First-principles data

[r2SCAN on HSE06 geometries] rock-salt MgO, nitrogen-lithium pair (N_O–Li_Mg), charge -1, spin 1/2, about C4v symmetry, nucleus: O with 6 Mg at 2.09 to 2.15 Å, 2.97 Å from the atom with the most spin, mean of 4 alike (remark: in a test radical the isotropic part was over 25% off the all-electron value): ¹⁷O hyperfine coupling (Axx + Ayy + Azz)/3 = -5.38 MHz, ¹⁷O dipolar hyperfine coupling T (A∥ = a_iso + 2T) = -3.34 MHz
[DD-PBE0 on HSE06 geometries] β-Ga2O3 (space group C2/m), Fe on Ga's site next to Mg on Ga's site, charge -1, spin 5/2, on the Ga site with 6 O at a mean 2.00 Å and the Ga site with 6 O at a mean 2.00 Å, about C1 symmetry, nucleus: O with 2 Ga at 1.83 to 1.84 Å and 1 Fe at 1.98 Å, 1.98 Å from the atom with the most spin: ¹⁷O hyperfine coupling (Axx + Ayy + Azz)/3 = -15.7 MHz, ¹⁷O dipolar hyperfine coupling T (A∥ = a_iso + 2T) = -1.98 MHz, ¹⁷O quadrupolar coupling constant CQ = 5.90 MHz, net spin within the atom's Voronoi cell = 0.098 electrons
[HSE06] monoclinic HfO2, tin-tin pair (Sn_Hf–Sn_Hf), charge +1, spin 1/2, about C1 symmetry, nucleus: O with 3 Hf at 2.04 to 2.19 Å, 2.65 Å from the atom with the most spin: ¹⁷O hyperfine coupling (Axx + Ayy + Azz)/3 = -14.6 MHz, ¹⁷O dipolar hyperfine coupling T (A∥ = a_iso + 2T) = -14.5 MHz, ¹⁷O quadrupolar coupling constant CQ = -1.91 MHz, asymmetry of the EFG tensor = 0.82, net spin within the atom's Voronoi cell = 0.084 electrons, net s-electron spin within the atom's projector augmented-wave sphere = 0.002 electrons
[r2SCAN on HSE06 geometries] monoclinic ZrO2 (space group P21/c), F on O's site next to Ga on Zr's site, charge +1, spin 1/2, on the O site with 3 Zr at a mean 2.09 Å, about C1 symmetry, nucleus: O with 3 Zr at 2.03 to 2.18 Å, 2.91 Å from the atom with the most spin (remark: a lower, rearranged state exists; in a test radical the isotropic part was over 25% off the all-electron value): ¹⁷O hyperfine coupling (Axx + Ayy + Azz)/3 = -6.08 MHz, ¹⁷O dipolar hyperfine coupling T (A∥ = a_iso + 2T) = -6.02 MHz
[DD-PBE0 on HSE06 geometries] alpha-Al2O3 (space group R-3c), zirconium-silicon pair (Zr_Al–Si_Al), charge +1, spin 1/2, about C1 symmetry, nucleus: O with 3 Al at 1.84 to 1.93 Å and 1 Zr at 2.09 Å, 2.09 Å from the atom with the most spin (remark: this charge is never the stable one): ¹⁷O hyperfine coupling (Axx + Ayy + Azz)/3 = -1.66 MHz, ¹⁷O dipolar hyperfine coupling T (A∥ = a_iso + 2T) = -4.71 MHz, ¹⁷O quadrupolar coupling constant CQ = -2.66 MHz, net spin within the atom's Voronoi cell = 0.055 electrons
[r2SCAN on HSE06 geometries] low quartz (SiO2), tellurium incorporated on the oxygen sublattice (Te_O), charge +1, spin 1/2, about C1 symmetry, nucleus: O with 2 Si at 1.62 to 1.63 Å, 3.13 Å from the atom with the most spin (remark: in a test radical the isotropic part was over 25% off the all-electron value): ¹⁷O hyperfine coupling (Axx + Ayy + Azz)/3 = -5.70 MHz, ¹⁷O dipolar hyperfine coupling T (A∥ = a_iso + 2T) = -3.32 MHz
[HSE06] hexagonal La2O3, iron incorporated on the lanthanum sublattice (Fe_La), charge +3, spin 2, about C1 symmetry, nucleus: O with 1 Fe at 1.70 Å and 3 La at 2.65 to 2.94 Å, 1.7 Å from the atom with the most spin (remark: this charge is never the stable one; a lower, rearranged state exists): ¹⁷O hyperfine coupling (Axx + Ayy + Azz)/3 = -9.50 MHz, ¹⁷O dipolar hyperfine coupling T (A∥ = a_iso + 2T) = 9.77 MHz, ¹⁷O quadrupolar coupling constant CQ = -6.95 MHz, asymmetry of the EFG tensor = 0.42, net spin within the atom's Voronoi cell = 0.120 electrons, net s-electron spin within the atom's projector augmented-wave sphere = 0.005 electrons
[DD-PBE0 on HSE06 geometries] rutile GeO2 (space group P42/mnm), Y on Ge's site, charge +1, spin 1, about C2v symmetry, nucleus: O with 3 Ge at 1.87 to 1.92 Å, 2.55 Å from the atom with the most spin, mean of 4 alike: ¹⁷O hyperfine coupling (Axx + Ayy + Azz)/3 = -1.52 MHz, ¹⁷O dipolar hyperfine coupling T (A∥ = a_iso + 2T) = -2.88 MHz, ¹⁷O quadrupolar coupling constant CQ = 7.55 MHz, net spin within the atom's Voronoi cell = 0.028 electrons
[HSE06] HfZrO4 (space group Pc), tantalum-strontium pair (Ta_Hf–Sr_Hf), polar orthorhombic phase, Hf and Zr in alternate (001) planes, charge 0, spin 1/2, about C1 symmetry, nucleus: O with 1 O at 2.08 Å, 2 Zr at 2.20 to 2.33 Å and 2 Hf at 2.21 to 2.24 Å, 2.08 Å from the atom with the most spin (remark: this charge is never the stable one): ¹⁷O hyperfine coupling (Axx + Ayy + Azz)/3 = -74.7 MHz, ¹⁷O dipolar hyperfine coupling T (A∥ = a_iso + 2T) = -59.0 MHz, ¹⁷O quadrupolar coupling constant CQ = -5.41 MHz, asymmetry of the EFG tensor = 0.31, net spin within the atom's Voronoi cell = 0.357 electrons, net s-electron spin within the atom's projector augmented-wave sphere = 0.011 electrons
[r2SCAN on HSE06 geometries] zircon-type ZrSiO4, hydrogen-fluorine pair (H_i–F_O), charge -1, spin 1/2, about C1 symmetry, nucleus: O with 1 Si at 1.61 Å and 2 Zr at 2.19 Å, 2.19 Å from the atom with the most spin, the higher in isotropic coupling's size of 2 such (remark: in a test radical the isotropic part was over 25% off the all-electron value): ¹⁷O hyperfine coupling (Axx + Ayy + Azz)/3 = 0.69 MHz, ¹⁷O dipolar hyperfine coupling T (A∥ = a_iso + 2T) = -1.04 MHz
[DD-PBE0 on HSE06 geometries] bixbyite Y2O3, nitrogen-fluorine pair (N_O–F_O), charge +1, spin 1/2, about C1 symmetry, nucleus: O with 4 Y at 2.26 to 2.30 Å, 2.95 Å from the atom with the most spin: ¹⁷O hyperfine coupling (Axx + Ayy + Azz)/3 = -4.42 MHz, ¹⁷O dipolar hyperfine coupling T (A∥ = a_iso + 2T) = -3.62 MHz, ¹⁷O quadrupolar coupling constant CQ = -0.64 MHz, net spin within the atom's Voronoi cell = 0.020 electrons
[r2SCAN on HSE06 geometries] hafnon (HfSiO4), copper incorporated on the hafnium sublattice (Cu_Hf), charge +1, spin 2, about C1 symmetry, nucleus: O with 1 Si at 1.62 Å, 1 Cu at 2.06 Å and 1 Hf at 2.17 Å, 2.06 Å from the atom with the most spin (remark: a lower, rearranged state exists; in a test radical the isotropic part was over 25% off the all-electron value): ¹⁷O hyperfine coupling (Axx + Ayy + Azz)/3 = -14.0 MHz, ¹⁷O dipolar hyperfine coupling T (A∥ = a_iso + 2T) = -7.60 MHz